Simulation summary

According to r2SCAN + Boltzmann transport, flat, uncovered fcc-Cu(332) surface without adsorbates (smallest surface unit cell) (remark: this method missed its lab check) has a diffuse scattering fraction 1 - p (0 for specular scattering) of 0.319, a Δρ·d per surface, thick-film limit, averaged over current directions of 3.78 μΩ cm nm, a surface-scattering contribution to the resistivity–thickness product per surface, thick-film limit, current along [1-10] of 1.90 μΩ cm nm, a surface-scattering contribution to the resistivity–thickness product per surface, thick-film limit, current along [11-3] of 5.66 μΩ cm nm, a pre-relaxation diffuseness 1 - p of electron scattering (0 if perfectly specular) of 0.316 and a dρ/d(1/t) per surface in the thick-film limit for specularity parameter p = 0 of 11.85 μΩ cm nm.

At the optB86b-vdW on r2SCAN geometries level, Cu migration by the vacancy mechanism in TiTaN2 (space group I41/amd) (an ordered alloy, on N's site, paired with a vacancy of N) (remark: the same calculation in r2SCAN missed its lab check) shows an activation energy for diffusion with a frozen-in vacancy concentration of 2.08 eV.

According to r2SCAN on HSE06 geometries, a F–F defect pair (F_i–F_i) in wurtzite GaN (space group P6_3mc) (charge -1, spin 1/2, about Cs symmetry, nucleus: N with 4 Ga at 1.92 to 1.97 Å, 2.76 Å from the atom with the most spin) has a CQ(¹⁴N) of -0.65 MHz and a net spin within the atom's Voronoi cell of 0.016 electrons.

According to RPA+rSE@PBEsol//r2SCAN+rVV10, EtSH adsorbed on α-quartz SiO2(0001) with 9.7 geminal silanols per nm² (intact molecule, surface coverage 0.70 nm^-2) (remark: the same calculation in CCSD(T)-corrected RPA+rSE missed its lab check) has an adsorption energy E_ads (negative = exothermic) of -0.37 eV.

At the RPBE//r2SCAN+rVV10 level, the ligand transfer F* + TiCl4 → Cl* + TiFCl3, which hands Cl to a top Al atom (originally bonded to 5 F) on α-AlF3(01-12) at its fivefold site (1.92 nm² cell) (remark: not checked against measurements) shows a binding energy of the reactant on the surface before reaction (negative if bound) of 0.07 eV and an energy of the adsorbed products relative to the separated reactants, before desorption of 1.22 eV.

According to r2SCAN+rVV10, a ferroelectric Pca2_1 ZrO2(001) film sandwiched between C-terminated TaC(111) electrodes under short-circuit conditions (8 cation layers, rock-salt TaC strained to match the film, abrupt interfaces, single domain, polarization referenced to cubic fluorite) (remark: not checked against measurements) has a principal strain ε_min of the electrode constrained to the film lattice (negative if compressive) of -3.6 % and a major principal strain imposed on the electrode to fit the film (positive in tension) of -3.4 %.

According to optB86b-vdW, an R-type BN bilayer whose stacking order changes from Ab Bc to Ab Ca as one layer slides over the other (out-of-plane pressure of 8 GPa, stacking labeled bottom to top, anions in uppercase) (remark: not checked against measurements) has a lattice constant a (taken from the isolated layer and kept fixed) of 2.510 Å, a change in the electrostatic potential step (top vacuum minus bottom vacuum) of -673.9 mV, a switchable 2D polarisation (half the magnitude of the change in vertical dipole per unit area) of 2.983 pC/m, a single-layer 2D elastic constant C11 of 289.3 N/m and a single-layer 2D elastic constant C12 of 63.8 N/m.

At the r2SCAN-D4//ωB97X-D3(BJ) level, the reactant complex of the gas-phase oxidative addition Ir(MeCp) + SiH2Cl2 → Ir(SiH2Cl)(MeCp)Cl (triplet spin state) (remark: not checked against measurements; strong spin-orbit coupling is left out) shows a H − H(separated reactants) at 298 K of -12.4 kJ mol⁻¹.